DFT results

crystal & space group & case & theory & result \\
\hline
Hf$_3$Ti$_4$N$_7$ & R3m & $\mathrm{O_{N}}$ (site 1 of 7), 4.76% O & r²SCAN+SOC & density of states within about 0.4 eV of the Fermi energy 0.382 states/eV per atom \\
Co$_3$Ag$_2$Cu$_2$ & R3m & $\mathrm{Ni_{Cu}}$ (site 2 of 2), 12.5% Ni & PBEsol & density of states within about 0.4 eV of the Fermi energy 0.818 states/eV per atom; spin polarization P close to the Fermi level -56.76 %; net magnetic moment of the simulation cell (spin only) 19.86 μB; maximum atom-resolved spin moment 1.726 μB \\
Nb$_6$PtAl & Pm$\bar{3}$ & - & OFR2 & density of states within about 0.4 eV of the Fermi energy 1.175 states/eV per atom \\
TaVRh$_6$ & P4/mmm & neutral vanadium-on-tantalum antisite, 32-atom cell & r²SCAN+SOC & density of states within about 0.4 eV of the Fermi energy 0.628 states/eV per atom \\